First-principles data

Formula & Case & Method & Smallest of the 5 scissile hafnium–carbon bond distances at the transition state [Å] & Longest of the 5 scissile Hf–C bond lengths in the TS geometry [Å] & Lower bound for the imaginary normal-mode frequency of the first-order saddle point [cm-1] & ZPE(TS) − ZPE(separated reactants) [eV] \\
\hline
bare TiN(100) slab & reaction HfCp2Me2 → Hf(C5H5)Me2* + C5H5* (HfCp2Me2 = bis(cyclopentadienyl)dimethylhafnium), supercell area of 1.16 nm² & r²SCAN+rVV10 & 2.38 & 3.46 & 56 & 0.01 \\